{"compound": "NaPbFeO4", "space_group": "#26", "method": "HSE06", "calculated least direct gap [eV]": 2.04, "calculated band gap with spin-orbit coupling [eV]": 2.05}
{"compound": "HfCrRuGa", "space_group": "#216", "method": "HSE06", "calculated least direct gap [eV]": 0.21}
{"compound": "Li4Sr3As4", "space_group": "Immm", "method": "HSE06", "calculated least direct gap [eV]": 0.55, "calculated band gap with spin-orbit coupling [eV]": 0.28, "calculated least direct gap with spin-orbit coupling [eV]": 0.52}
{"compound": "YB3O6", "space_group": "#72", "method": "HSE06", "calculated least direct gap [eV]": 7.20, "calculated band gap with spin-orbit coupling [eV]": 6.93}
{"compound": "Na2SrAg2As2", "space_group": "#166", "method": "HSE06", "calculated least direct gap [eV]": 0.08, "calculated band gap with spin-orbit coupling [eV]": 0.00}
{"compound": "Cs2LiNiF6", "space_group": "C2/m", "method": "HSE06", "calculated least direct gap [eV]": 3.03}
{"compound": "CsNa2TlI4", "space_group": "#10", "method": "r2SCAN+rVV10", "calculated least direct gap [eV]": 3.65, "calculated band gap with spin-orbit coupling [eV]": 3.01}
{"compound": "MgCoGe2O6", "space_group": "P21/c", "method": "r2SCAN+U", "calculated least direct gap [eV]": 2.56}